polar orthorhombic (Pca21) ZrO2 with Si on 6.25% of the cation sites, (111) film at -1% biaxial strain, one quasi-random Zr30Si2O64 cell, single domain, axis 1 the long one and 3 along the polarization as counted from fluorite / r2SCAN+rVV10 (remark: not checked against measurements) / elastic constant C44 76 GPa / elastic constant C55 41 GPa / elastic constant C66 92 GPa
polar orthorhombic (Pca21) HfO2 with Gd on 12.5% of the cation sites and compensating vacancies on 3.12% of the O sites, (111) film at -2% biaxial strain, one quasi-random Hf28Gd4O62 cell, single domain, axis 1 the long one and 3 along the polarization as counted from fluorite / r2SCAN+rVV10 (remark: not checked against measurements) / elastic constant C44 84 GPa / elastic constant C55 79 GPa / elastic constant C66 110 GPa
polar orthorhombic HfO2 (space group Pca2_1) with 6.25% of the cations replaced by Y and 6.25% by Ta, (001) film at -2% biaxial strain, one quasi-random Hf28Y2Ta2O64 cell, single domain, axis 1 the long one and 3 along the polarization as counted from fluorite / DFT (LDA) (remark: not checked against measurements) / elastic constant C44 96 GPa / elastic constant C55 108 GPa / elastic constant C66 157 GPa
polar orthorhombic (Pca21) Hf0.5Zr0.5O2 with Er on 6.25% of the cation sites and compensating vacancies on 1.56% of the O sites, (111) film at -2% biaxial strain, one quasi-random Hf15Zr15Er2O63 cell, single domain, axis 1 the long one and 3 along the polarization as counted from fluorite / DFT-PBEsol (remark: not checked against measurements) / elastic constant C44 82 GPa / elastic constant C55 83 GPa / elastic constant C66 119 GPa